| Formula | Case | Theory | Remark | ΔE_ads of the co-adsorbed reactant pair (negative if favorable) [eV] | Relative energy of the separated products (separated reactants = 0) [eV] | ΔE (separated reactants → adsorbed products) [eV] | Total desorption energy of the two gaseous products [eV] |
|---|---|---|---|---|---|---|---|
| α-cristobalite SiO2(101) with 4.9 single silanols per nm² | etch step (*O)Si(OH)3 + H2O(g) + NH3(g) → *OH + NH3(g) + Si(OH)4(g) (H2O breaking the last Si-O back bond, with NH3 as the proton's relay; once the site has reacted with 2 H2O), 1.63 nm² cell | HSE06-D3(BJ)//r2SCAN+rVV10 with a ωB97M-V cluster correction | not checked against measurements | -1.22 | 0.71 | -0.85 | 1.56 |